Computed values

Task: estimate the transition-state theory on ωB97M-V//r²SCAN+rVV10 result for the reaction Ru(tmm)(CO)3 → Ru(tmm)(CO)2* + CO (Ru(tmm)(CO)3 = tricarbonyl(trimethylenemethane)ruthenium) at a full inhibitor layer of bis(dimethylamino)dimethylsilane (bound by SiMe2(NMe2)2 + H* → SiC4H12N* + C2H7N; 2.3 per nm²), less one molecule per cell, on hydroxylated m-ZrO₂(-111) with 4.5 × 10¹⁴ bridging OH/cm² (1.33 nm² cell, gas at 10 Pa) (remark: not checked against measurements; an unconfirmed saddle; with estimated vibrations).
Answer: log10 of the net rate per site in s⁻¹ at 150 °C, ignoring competing reactions -6.2, log10 of the net rate per site in s⁻¹ at 250 °C, ignoring competing reactions -5.0 and log10 of the net rate per site in s⁻¹ at 350 °C, ignoring competing reactions -4.2

Task: estimate the optB88-vdW//rev-vdW-DF2 result for the reaction cyclo[CH₂CH₂CH₂CH₂CH₂]* → cyclo[CH₂CH₂CH₂CH₂CH]* + H* on Si-terminated NbSi₂(10-12) (remark: not checked against measurements).
Answer: ΔE_rxn (species adsorbed separately) -0.30 eV

Q: What does PBEsol give for hydrogen at the Mo(110)//bcc Ta(110) coincidence interphase boundary (one solute atom per 0.63 nm², matched at 9:8 surface cells, rotated by 19.5°, Ta strained by 1.1% and 1.1%) (remark: not checked against measurements; an idealized interface, with no sites tried inside the Ta; an atom of the conductor has entered the other material)?
A: The segregation energy at the most stable site, relative to an interstitial site in bulk Mo (negative = favorable segregation) is -0.66 eV.

Q: What does RPBE//rev-vdW-DF2 give for SiClF(a) → SiF(a) + Cl(a) on the Si-terminated (10-12) face of TaSi₂ (remark: the saddle is mainly another motion than the bond's breaking)?
A: The activation barrier relative to the adsorbed reactant is 0.32 eV.